a free-standing (110) film of 8 cation layers cut from polar orthorhombic (Pca21) Hf0.5Zr0.5O2 (polar axis c, Hf and Zr in alternate planes, with 1 × (O added as a peroxide) on each face per 37 Å² cell) was studied in r2SCAN+rVV10 (remark: not checked against measurements; rough), where its ΔE(S→T) equals 3.3 eV.
an isolated GaN(0001) slab of 6 cation planes built from the P6_3mc wurtzite phase (2×2 cell, with 2 × (F⁻ added on the positive face and H⁺ added on the negative face) per 35 Å² cell) was studied in r2SCAN+rVV10 (remark: not checked against measurements; unsure, as the film's gap is nearly or fully closed in r2SCAN+rVV10; rough), where its ΔE(S→T) equals 2.1 eV.
Within r2SCAN+rVV10, C2/m β-Ga<sub>2</sub>O<sub>3</sub> as a free-standing (001) film of 6 cation layers (indexed on a 12.2 × 3.0 × 5.8 Å cell, 2×1 cell, with 1 × (O replaced by 2 Cl) on each face per 37 Å² cell) (remark: not checked against measurements; rough) is found to have a ΔE(S→T) of 4.0 eV.
Within r2SCAN+rVV10, an isolated ZnO(0001) slab of 6 cation planes built from the P6_3mc wurtzite phase (2×2 cell, with 4 × (OH⁻ added on the positive face and H⁺ added on the negative face) per 36 Å² cell) (remark: not checked against measurements; unsure, as the film's gap is nearly or fully closed in r2SCAN+rVV10; rough) is found to have a ΔE(S→T) of -0.2 eV.